Simulation summary

aqueous reaction SiH(OH)₂-NHSiH₃ + F⁻ (Si–N cleavage, SiN_x cluster model), plus 3 explicit H2O, etchant conc. 1 M, proceeding associatively by PBE0-D3(BJ)/SMD//B3LYP-D4 (remark: this method missed its lab check; the change with temperature is unreliable; ωB97M-V's Si-N barriers are far below those from measured etch rates) -> log₁₀(k_TST/s⁻¹) per bond (80 °C, [etchant] = 1 M) 2.4
the aqueous cleavage of the Si-O bond of Si(OSiH3)2(SiH3)-OSiH3 (a cluster model of silicon's native oxide) by water (helped by H3PO4), 3 further explicit waters, etchant at 1 mol/L, direct path with no adduct by PBE0-D3(BJ)/SMD//B3LYP-D4 (remark: this method missed its lab check; the change with temperature is unreliable) -> log₁₀(k_TST/s⁻¹) per bond (80 °C, [etchant] = 1 M) -3.2, log₁₀(k_TST/s⁻¹) per bond (160 °C, [etchant] = 1 M) -2.3